compound	symmetry	theory	me* [m_e]
orthorhombic BaSrMgS2I2	Cmmm, no. 65	MVS	0.48